crystal; space group; system; functional; remark; result
Co2AlSi; Fm-3m; -; DFT (r2SCAN); -; "N(E) within ~0.4 eV of EF 0.281 states/eV per atom; spin polarization P close to the Fermi level 53.89 %; maximum site-projected spin moment 0.736 μ_B"
LaRh6Ge4; P-6m2; -; hybrid DFT (HSE06); -; N(E) within ~0.4 eV of EF 0.278 states/eV per atom
Ti2Ir2NiCuAl2; P-4m2; -; r²SCAN+rVV10; -; N(E) within ~0.4 eV of EF 0.664 states/eV per atom
Ti2TaNbRu2Al10; I4/mmm; -; DFT-PBEsol; -; "N(E) within ~0.4 eV of EF 0.644 states/eV per atom; energy relative to the composition-weighted average of TiTaRuAl5 and TiNbRuAl5 in their P4/mmm forms -0.221 meV per atom"
Ta3Nb2Au; P4/mmm; neutral Nb-on-Ta antisite (next to 4 Au, 4 Nb and 6 Ta), 24-atom cell; hybrid DFT (HSE06); -; N(E) within ~0.4 eV of EF 0.788 states/eV per atom
Mg2MnCoNi4N2; I4/mmm; -; PBEsol+SOC; not the ground state; "N(E) within ~0.4 eV of EF 0.731 states/eV per atom; maximum site-projected spin moment 2.677 μ_B; highest atom-resolved orbital moment mL in absolute value 0.081 μ_B"
Co6Pd; R-3m; -; optPBE-vdW; -; "N(E) within ~0.4 eV of EF 1.143 states/eV per atom; spin polarization P close to the Fermi level -66.55 %; maximum site-projected spin moment 1.718 μ_B"
HfZrSe3Te; P-3m1; -; HSE06+D3(BJ); -; N(E) within ~0.4 eV of EF 0.144 states/eV per atom